{"formula": "Pb2MgSbBi", "sg": "#36", "xc": "PET-OMat-S (machine-learned potential)", "formation energy per atom [eV/atom]": -0.07}
{"formula": "Al2B3N3P2", "sg": "#119", "xc": "PET-OMat-S (machine-learned potential)", "GH [GPa]": 90.60, "VRH Young's modulus [GPa]": 232.7, "single-crystal elastic constant C11 [GPa]": 305.4, "single-crystal elastic constant C12 [GPa]": 66.88, "single-crystal elastic constant C13 [GPa]": 129.3, "single-crystal elastic constant C33 [GPa]": 386.9}
{"formula": "Ga3NAs2", "sg": "#119", "xc": "MS2", "remark": "doubtful: it includes the strain energy of another functional's geometry", "formation energy per atom [eV/atom]": -0.13}
{"formula": "VZnO3", "sg": "#15", "case": "nonmagnetic calculation", "xc": "SOGGA", "remark": "doubtful: it includes the strain energy of another functional's geometry", "energy relative to the solution obtained from ferromagnetic initial spins [meV per V atom]": 91.70}